the fluorine-on-oxygen substitutional defect in InGaZnO₄ (amorphous, low density, 5.24 g/cm³) (at an O site originally bonded to Ga at 1.86 Å, Ga at 1.88 Å, Zn at 2.04 Å) was studied in r2SCAN meta-GGA (remark: a learned potential made the glass; not checked against measurements; one site in one model), where its energy change on filling the oxygen vacancy from ½F₂ (charge 0 before and +1 after, Fermi level at the conduction band edge, negative if favourable) equals -5.19 eV and its energy change on filling the oxygen vacancy from ½F₂ (charge +2 before and +1 after, Fermi level at the conduction band edge, negative if favourable) equals -4.05 eV.